Relaxed structures from a DFT study of these cases:
- the Cl-Cl pair (Cl on Mo's site) in Mo (Im-3m); 108-site supercell
- Cl on Mo's site in Mo (Im-3m); 108-site supercell

They can include metastable forms, forms that only their symmetry keeps from distorting, and reference structures, such as a clean host or a free molecule. Many lattices were held, and may come from another functional. Learned potentials proposed many of the starting structures, and made any amorphous part.

A supercell with Cl in place of Mo and Cl in place of Mo (2 Cl and 106 Mo atoms), relaxed in r2SCAN:
108
Lattice="0 -9.4647 -9.4647 9.4647 -9.4647 0 -9.4647 -9.4647 0" pbc="T T T"
Mo -6.308 -18.931 -9.461
Mo -3.148 -18.929 -9.462
Mo 3.15 -18.929 -9.463
Mo -6.252 -15.813 -9.462
Mo -0.002 -15.77 -9.463
Mo -3.149 -12.615 -9.462
Mo -0.001 -12.612 -9.463
Mo 1.642 -23.652 -7.871
Mo -4.734 -20.505 -7.891
Mo -1.581 -20.533 -7.884
Mo 1.58 -20.511 -7.888
Mo 4.737 -20.508 -7.889
Mo -7.859 -17.355 -7.879
Mo -4.715 -17.357 -7.88
Mo -1.576 -17.359 -7.888
Mo 1.571 -17.357 -7.89
Mo 4.704 -17.361 -7.881
Mo 7.878 -17.439 -7.878
Mo -4.721 -14.195 -7.88
Mo -1.575 -14.201 -7.889
Mo 1.572 -14.2 -7.887
Mo 4.675 -14.159 -7.89
Mo -1.579 -11.052 -7.886
Mo 1.57 -11.043 -7.89
Cl -1.704 -24.382 -7.761
Mo 0.008 -22.081 -6.281
Mo -6.32 -18.916 -6.328
Mo -3.159 -18.928 -6.305
Mo -0.003 -18.929 -6.317
Mo 3.154 -18.937 -6.305
Mo 6.314 -18.911 -6.314
Mo -6.308 -15.777 -6.308
Mo -3.154 -15.768 -6.311
Mo 0 -15.771 -6.315
Mo 3.143 -15.778 -6.306
Mo -6.295 -12.62 -6.305
Mo -3.158 -12.604 -6.306
Mo -0.002 -12.615 -6.316
Mo 3.14 -12.604 -6.312
Mo 6.293 -12.612 -6.293
Mo -0.001 -9.46 -6.307
Mo 6.24 -15.77 -6.24
Mo 0.016 -6.32 -6.245
Mo 4.751 -11.061 -4.751
Mo -1.574 -20.505 -4.731
Mo 1.559 -20.521 -4.743
Mo -4.736 -17.367 -4.728
Mo -1.585 -17.357 -4.75
Mo 1.575 -17.368 -4.747
Mo 4.708 -17.372 -4.708
Mo -7.886 -14.194 -4.731
Mo -4.735 -14.213 -4.73
Mo -1.584 -14.195 -4.744
Mo 1.581 -14.193 -4.744
Mo 4.727 -14.203 -4.727
Mo 7.89 -14.159 -4.675
Mo -4.744 -11.047 -4.72
Mo -1.576 -11.043 -4.737
Mo 1.582 -11.034 -4.733
Mo -1.584 -7.896 -4.704
Mo 1.582 -7.887 -4.718
Mo -0.004 -18.931 -3.157
Mo -6.308 -15.758 -3.157
Mo -3.156 -15.777 -3.157
Mo -0.002 -15.813 -3.212
Mo 3.16 -15.769 -3.16
Mo -6.306 -12.605 -3.159
Mo -3.16 -12.62 -3.169
Mo 0.006 -12.611 -3.183
Mo 3.179 -12.599 -3.179
Mo -3.16 -9.473 -3.154
Mo -0.002 -9.464 -3.15
Mo 3.167 -9.46 -3.167
Mo -3.136 -18.916 -3.145
Mo 3.136 -18.91 -3.136
Mo 6.312 -12.604 -3.14
Mo -3.158 -6.313 -3.143
Mo 0.007 -6.312 -3.144
Mo 0.007 -3.15 -3.137
Mo -1.585 -17.355 -1.606
Mo 1.594 -17.36 -1.594
Mo -4.734 -14.194 -1.579
Mo -1.593 -14.187 -1.642
Mo 1.647 -14.202 -1.647
Mo 4.744 -14.193 -1.581
Mo -4.722 -11.056 -1.559
Mo 1.573 -11.061 -1.573
Mo -7.883 -11.043 -1.582
Mo -1.577 -11.047 -1.58
Mo 4.733 -11.034 -1.582
Mo 7.89 -11.043 -1.57
Mo -4.718 -7.903 -1.575
Mo -1.575 -7.892 -1.571
Mo 1.581 -7.903 -1.581
Mo 4.718 -7.887 -1.582
Mo -1.577 -4.736 -1.572
Mo 1.576 -4.739 -1.576
Cl 0.126 -15.054 -0.126
Mo 0.003 -18.904 -0.003
Mo -3.183 -12.617 -0.008
Mo 3.183 -12.611 -0.006
Mo 0.01 -12.533 -0.01
Mo 0.001 -9.455 -0.001
Mo 6.307 -9.46 0.001
Mo -3.149 -6.306 0
Mo 3.144 -6.312 -0.007
Mo 6.245 -6.32 -0.016
Mo 3.137 -3.15 -0.007

A supercell with Cl in place of Mo and Cl in place of Mo (2 Cl and 106 Mo atoms), relaxed in r2SCAN:
108
Lattice="0 -9.4647 -9.4647 9.4647 -9.4647 0 -9.4647 -9.4647 0" pbc="T T T"
Mo -6.297 -18.942 -9.451
Mo -3.153 -18.92 -9.461
Mo -3.149 -15.772 -9.461
Mo 3.165 -15.761 -9.452
Mo -3.149 -12.617 -9.461
Mo 0.002 -12.617 -9.463
Mo 3.144 -12.615 -9.463
Cl -1.602 -24.278 -7.941
Mo 1.632 -23.635 -7.891
Mo -4.74 -20.484 -7.894
Mo -1.568 -20.471 -7.923
Mo 1.58 -20.502 -7.893
Mo 4.733 -20.509 -7.883
Mo -7.879 -17.355 -7.887
Mo 4.72 -17.369 -7.889
Mo 7.885 -17.435 -7.881
Mo -4.732 -17.338 -7.891
Mo -1.571 -17.348 -7.895
Mo 1.577 -17.349 -7.881
Mo -4.723 -14.198 -7.885
Mo -1.574 -14.199 -7.885
Mo 1.577 -14.198 -7.886
Mo 4.673 -14.181 -7.897
Mo -1.577 -11.049 -7.888
Mo 1.571 -11.044 -7.886
Cl -2.407 -22.126 -6.369
Mo 0.114 -22.088 -6.31
Mo -3.196 -18.89 -6.309
Mo -0.004 -18.919 -6.313
Mo 3.151 -18.934 -6.314
Mo -9.444 -15.776 -6.296
Mo -6.304 -15.775 -6.306
Mo -3.151 -15.772 -6.31
Mo 0.002 -15.773 -6.312
Mo 3.151 -15.775 -6.306
Mo 6.257 -15.823 -6.275
Mo -6.282 -12.613 -6.303
Mo -3.144 -12.622 -6.313
Mo 0.009 -12.618 -6.312
Mo 3.18 -12.612 -6.302
Mo -3.158 -9.474 -6.305
Mo 0.002 -9.469 -6.306
Mo 3.151 -9.464 -6.313
Mo -1.619 -20.498 -4.723
Mo 1.558 -20.52 -4.745
Mo -1.575 -17.355 -4.736
Mo 1.581 -17.361 -4.733
Mo 4.728 -17.36 -4.729
Mo -4.74 -17.344 -4.728
Mo -7.887 -14.203 -4.729
Mo -4.735 -14.199 -4.731
Mo -1.578 -14.203 -4.737
Mo 1.573 -14.201 -4.735
Mo 4.726 -14.212 -4.714
Mo -4.744 -11.039 -4.722
Mo -1.58 -11.044 -4.734
Mo 1.575 -11.041 -4.727
Mo 4.717 -11.029 -4.716
Mo -1.573 -7.895 -4.719
Mo 1.577 -7.887 -4.737
Mo 7.884 -14.199 -4.63
Mo -0.008 -18.93 -3.157
Mo -3.156 -15.779 -3.163
Mo 0.012 -15.782 -3.159
Mo 3.165 -15.759 -3.167
Mo -6.31 -12.618 -3.156
Mo -3.157 -12.614 -3.172
Mo 0.005 -12.614 -3.174
Mo 3.153 -12.619 -3.156
Mo 0.007 -9.463 -3.151
Mo 3.169 -9.479 -3.173
Mo 6.309 -9.468 -3.159
Mo 3.147 -18.918 -3.145
Mo 6.269 -12.616 -3.111
Mo -3.147 -9.465 -3.15
Mo -3.159 -6.313 -3.142
Mo -0.003 -6.314 -3.15
Mo 3.15 -6.312 -3.147
Mo 0.001 -3.151 -3.137
Mo -1.587 -17.357 -1.59
Mo 1.571 -17.35 -1.579
Mo -4.732 -14.2 -1.587
Mo -1.575 -14.164 -1.633
Mo 1.578 -14.198 -1.581
Mo 4.729 -14.207 -1.562
Mo -4.719 -11.057 -1.571
Mo 1.566 -11.061 -1.57
Mo -7.877 -11.041 -1.583
Mo -1.571 -11.039 -1.58
Mo 4.72 -11.037 -1.567
Mo 7.89 -11.041 -1.575
Mo -4.741 -7.902 -1.581
Mo -1.588 -7.887 -1.576
Mo 1.579 -7.899 -1.582
Mo 4.721 -7.89 -1.585
Mo -1.573 -4.739 -1.563
Mo 1.58 -4.73 -1.574
Mo -3.196 -12.61 -0.053
Mo -3.183 -15.776 -0.037
Mo 0.025 -15.76 -0.023
Mo 0.019 -12.614 -0.029
Mo 3.17 -12.612 0
Mo -9.454 -9.463 -0.006
Mo 0.001 -9.452 -0.008
Mo 3.149 -9.455 -0.007
Mo 6.309 -9.467 -0.005
Mo -6.308 -6.32 -0.011
Mo 0.013 -6.311 -0.005

A supercell with Cl in place of Mo and Cl in place of Mo (2 Cl and 106 Mo atoms), relaxed in r2SCAN:
108
Lattice="0 -9.4647 -9.4647 9.4647 -9.4647 0 -9.4647 -9.4647 0" pbc="T T T"
Mo -6.303 -15.781 -9.463
Mo -3.153 -15.772 -9.463
Mo -0.002 -15.772 -9.463
Mo 3.148 -15.781 -9.463
Mo -3.152 -12.618 -9.462
Mo -0.003 -12.618 -9.462
Cl -1.577 -24.201 -7.887
Mo 1.633 -23.636 -7.887
Cl -1.577 -21.19 -7.887
Mo -4.77 -20.472 -7.887
Mo 1.615 -20.472 -7.887
Mo 4.735 -20.509 -7.887
Mo -4.724 -17.355 -7.887
Mo -1.577 -17.374 -7.887
Mo 1.569 -17.355 -7.887
Mo 7.887 -17.431 -7.887
Mo -7.881 -17.35 -7.887
Mo 4.726 -17.35 -7.887
Mo -4.729 -14.2 -7.887
Mo -1.577 -14.207 -7.887
Mo 1.574 -14.2 -7.887
Mo 4.677 -14.172 -7.887
Mo -1.577 -11.045 -7.887
Mo 1.575 -11.045 -7.887
Mo 0.054 -22.07 -6.256
Mo -3.167 -18.93 -6.298
Mo 0.012 -18.93 -6.298
Mo 3.166 -18.926 -6.31
Mo -9.45 -15.765 -6.295
Mo -6.303 -15.781 -6.312
Mo -3.153 -15.772 -6.311
Mo -0.002 -15.772 -6.311
Mo 3.148 -15.781 -6.312
Mo 6.295 -15.765 -6.295
Mo -6.289 -12.62 -6.301
Mo -3.152 -12.618 -6.313
Mo -0.003 -12.618 -6.313
Mo 3.134 -12.62 -6.301
Mo 6.256 -12.606 -6.256
Mo -3.157 -9.465 -6.307
Mo 0.003 -9.465 -6.307
Mo 3.144 -9.461 -6.31
Mo -1.577 -20.472 -4.695
Mo 1.568 -20.522 -4.742
Mo -4.724 -17.375 -4.74
Mo -1.577 -17.355 -4.741
Mo 1.569 -17.375 -4.74
Mo 4.72 -17.348 -4.72
Mo -7.89 -14.198 -4.735
Mo -4.736 -14.214 -4.728
Mo -1.577 -14.2 -4.736
Mo 1.582 -14.214 -4.728
Mo 4.735 -14.198 -4.735
Mo 7.887 -14.172 -4.677
Mo 4.742 -11.057 -4.742
Mo -4.739 -11.042 -4.725
Mo -1.577 -11.045 -4.735
Mo 1.584 -11.042 -4.725
Mo -1.577 -7.885 -4.726
Mo 1.589 -7.884 -4.72
Mo 3.155 -18.925 -3.155
Mo -6.31 -15.77 -3.155
Mo -3.153 -15.781 -3.162
Mo -0.002 -15.781 -3.162
Mo 3.155 -15.77 -3.155
Mo -6.31 -12.616 -3.155
Mo -3.164 -12.62 -3.176
Mo 0.009 -12.62 -3.176
Mo 3.155 -12.616 -3.155
Mo -3.155 -9.461 -3.166
Mo 0 -9.461 -3.166
Mo 3.155 -9.46 -3.155
Mo 0 -18.926 -3.144
Mo 6.301 -12.62 -3.134
Mo 6.31 -9.461 -3.144
Mo -3.153 -6.316 -3.148
Mo -0.002 -6.316 -3.148
Mo 0.009 -3.155 -3.134
Mo -1.577 -17.35 -1.584
Mo 1.589 -17.348 -1.589
Mo -4.73 -14.198 -1.575
Mo -1.577 -14.172 -1.633
Mo 1.575 -14.198 -1.575
Mo 4.728 -14.214 -1.582
Mo -4.723 -11.057 -1.568
Mo 1.568 -11.057 -1.568
Mo -7.88 -11.042 -1.584
Mo -1.577 -11.007 -1.615
Mo 4.725 -11.042 -1.584
Mo 7.887 -11.045 -1.575
Mo -4.724 -7.91 -1.569
Mo -1.577 -7.89 -1.569
Mo 1.569 -7.91 -1.569
Mo 4.72 -7.884 -1.589
Mo -1.577 -4.735 -1.574
Mo 1.582 -4.749 -1.582
Mo -3.209 -12.606 -0.054
Mo 0.054 -12.606 -0.054
Mo -3.17 -15.765 -0.015
Mo 0.015 -15.765 -0.015
Mo 3.176 -12.62 -0.009
Mo -9.462 -9.465 -0.003
Mo -6.321 -9.461 0
Mo -3.167 -9.465 -0.012
Mo 0.012 -9.465 -0.012
Mo 3.166 -9.461 0
Mo 6.307 -9.465 -0.003
Mo 3.134 -3.155 -0.009

A supercell with Cl in place of Mo and Cl in place of Mo (2 Cl and 106 Mo atoms), relaxed in r2SCAN:
108
Lattice="0 -9.4647 -9.4647 9.4647 -9.4647 0 -9.4647 -9.4647 0" pbc="T T T"
Mo -6.306 -18.93 -9.463
Mo -3.153 -18.923 -9.461
Mo -3.155 -15.776 -9.462
Mo 0 -12.616 -9.458
Cl -1.622 -24.189 -7.887
Mo 1.613 -23.636 -7.887
Mo 4.766 -20.558 -7.887
Mo -4.731 -20.504 -7.887
Mo -1.577 -20.522 -7.887
Mo 1.574 -20.514 -7.887
Mo -7.89 -17.352 -7.887
Mo -4.735 -17.352 -7.887
Mo -1.582 -17.359 -7.887
Cl 4.261 -17.382 -7.887
Mo 7.877 -17.44 -7.887
Mo 1.494 -17.347 -7.887
Mo -4.736 -14.203 -7.887
Mo -1.578 -14.203 -7.887
Mo 1.581 -14.195 -7.887
Mo 4.721 -14.118 -7.887
Mo -1.577 -11.047 -7.887
Mo 1.576 -11.04 -7.887
Mo 0.016 -22.082 -6.29
Mo -6.306 -18.93 -6.312
Mo -3.153 -18.923 -6.313
Mo -0.004 -18.932 -6.305
Mo 3.16 -18.935 -6.31
Mo -9.453 -15.769 -6.3
Mo -6.31 -15.778 -6.306
Mo -3.155 -15.776 -6.313
Mo -0.002 -15.768 -6.303
Mo 3.165 -15.774 -6.3
Mo 6.305 -15.748 -6.263
Mo -6.303 -12.617 -6.303
Mo -3.15 -12.635 -6.308
Mo 0 -12.616 -6.316
Mo 3.141 -12.614 -6.303
Mo 6.298 -12.598 -6.288
Mo -3.156 -9.487 -6.29
Mo 0.005 -9.467 -6.306
Mo -1.572 -20.516 -4.726
Mo 1.565 -20.522 -4.744
Mo -4.741 -17.363 -4.732
Mo -1.578 -17.352 -4.736
Mo 1.584 -17.363 -4.724
Mo 4.76 -17.347 -4.687
Mo -7.901 -14.192 -4.731
Mo -4.739 -14.202 -4.731
Mo -1.572 -14.19 -4.73
Mo 1.584 -14.2 -4.733
Mo 4.736 -14.199 -4.737
Mo 7.878 -14.177 -4.695
Mo 4.74 -11.052 -4.743
Mo -4.741 -11.036 -4.727
Mo -1.589 -11.029 -4.746
Mo 1.577 -11.041 -4.718
Mo -1.579 -7.885 -4.728
Mo 1.577 -7.884 -4.734
Mo -3.148 -18.934 -3.171
Mo -0.004 -18.926 -3.154
Mo 3.15 -18.931 -3.156
Mo -6.315 -15.764 -3.156
Mo -3.155 -15.774 -3.171
Mo 0.002 -15.78 -3.155
Mo 3.149 -15.764 -3.154
Mo -6.302 -12.618 -3.154
Mo -3.156 -12.616 -3.17
Mo 0.006 -12.615 -3.17
Mo 3.163 -12.618 -3.156
Mo -0.004 -9.461 -3.155
Mo 3.15 -9.467 -3.154
Mo 0.002 -6.315 -3.155
Mo 6.309 -12.616 -3.14
Mo -3.148 -9.469 -3.138
Mo -3.155 -6.309 -3.139
Mo 0.006 -3.151 -3.14
Mo -1.579 -17.35 -1.582
Mo 1.577 -17.348 -1.576
Mo -4.729 -14.199 -1.573
Mo -1.587 -14.177 -1.615
Mo 1.564 -14.192 -1.579
Mo 4.726 -14.202 -1.579
Mo -4.724 -11.052 -1.567
Mo -1.572 -11.051 -1.584
Mo 1.565 -11.057 -1.566
Mo -7.888 -11.041 -1.591
Mo 4.724 -11.036 -1.583
Mo 7.876 -11.029 -1.564
Mo -4.741 -7.899 -1.578
Mo -1.578 -7.887 -1.574
Mo 1.584 -7.898 -1.586
Mo 4.76 -7.883 -1.623
Mo -1.572 -4.726 -1.58
Mo 1.584 -4.735 -1.577
Mo 0.011 -15.769 -0.01
Mo -3.16 -15.748 -0.047
Mo -3.166 -12.598 -0.022
Mo 0.016 -12.617 -0.019
Mo 3.162 -12.617 -0.007
Mo -9.46 -9.467 -0.004
Mo -0.004 -9.467 -0.004
Mo 3.16 -9.471 0.001
Mo 6.309 -9.487 -0.02
Mo -6.31 -6.313 -0.004
Mo -0.002 -6.304 -0.006
Mo 3.165 -6.31 -0.01
Mo -3.15 -3.171 -0.002
Mo 3.141 -3.15 -0.007
